- MgPd2 intermetallic (#62), (001) face, 12.2 Å thick: MGGAC work function 4.15 eV
- Ta3Al intermetallic (#63): DFT (r2SCAN) lattice parameter along the a axis 6.214 Å, b-axis length 9.561 Å, lattice parameter c 4.669 Å, mass density 13.65 g/cm3, nearest-neighbor distance averaged over all atoms 2.782 Å, shortest interatomic distance 2.769 Å
- NaTbS2 (sodium terbium sulfide) (#166), (11-20) face, 4.0 Å thick: PBEsol+SOC specific surface energy 0.74 J m⁻²
- VMo4Ge3 (C2/c), neutral Mo-on-V antisite, 32-atom cell, from the pure elements: DFT (PBEsol) defect formation enthalpy ΔHf 0.47 eV
- Li3NdBi2 intermetallic (#164), (10-10) face, 4.0 Å thick: rMS-RPBEl (remark: doubtful: it includes the strain energy of another functional's geometry) specific surface energy 0.76 J m⁻²
- MgHf3ZrN5 (magnesium hafnium zirconium nitride) (#8): DFT (PBEsol) formation energy from the elements -1.86 eV atom⁻¹
- Au (R-3m), (0001) surface, 4.8 Å film: r2SCAN+SOC (remark: doubtful) work function 5.57 eV; vs experiment: Au (Fm-3m): work function 5.1 eV (photoelectric)
- PdHg intermetallic (#198), (110) face, 11.0 Å thick: DFT (r2SCAN) nearest-neighbor distance averaged over all atoms 2.719 Å, slab thickness d between the centres of the outermost atoms 10.21 Å, shortest interatomic distance 2.631 Å
- Ga3Al2P3Sb2 (Cm): hybrid DFT (HSE06) computed largest eigenvalue gap in the neighborhood of the Fermi level 0.974 eV, computed occupied-unoccupied gap 0.974 eV
- Ag2In5Sn intermetallic (#8), (010) face, 6.4 Å thick: optPBE-vdW (remark: doubtful: it includes the strain energy of another functional's geometry) specific surface energy 0.35 J m⁻²
- Nb3AlC2N2 (#156), neutral N vacancy (next to 1 Al and 3 Nb), supercell of 32 atoms: DFT (r2SCAN) average outward relaxation of the first-neighbor shell around the defect 0.018 Å, largest displacement of a host atom 0.128 Å
- Fe4Co4Ni5 intermetallic (#87), neutral Co vacancy, supercell of 26 atoms: HSE12s density of states N(E) averaged over approximately EF ± 0.4 eV 0.181 states/eV per atom, spin polarization near the Fermi level 15.61 %, net spin magnetization integrated over the cell 49.16 μ_B, largest single-site spin moment (m_max) 3.394 μ_B
- CaPtAl4 intermetallic (#63): PET-OMAD-S (machine-learned potential) GH 39.80 GPa, polycrystalline Young's modulus (Hill) 102.1 GPa, Poisson's ratio (Voigt–Reuss–Hill average) 0.283, longitudinal sound velocity vl (polycrystalline) 5.065 km/s, isotropic aggregate VS 2.786 km/s, Debye temperature derived from elastic moduli 349.4 K
- CsZnBr3 (cesium zinc bromide) (#12), (001) face, 5.8 Å thick: hybrid DFT (HSE06) specific surface energy 0.04 J m⁻²
- disilver trioxide(110) surface (#43), 12.1 Å thick: DFT (r2SCAN) computed band gap Eg 0.23 eV
- YTe2 (yttrium telluride) (#129): r2SCAN+SOC (remark: doubtful: it includes the strain energy of another functional's geometry) formation energy from the elements -1.35 eV atom⁻¹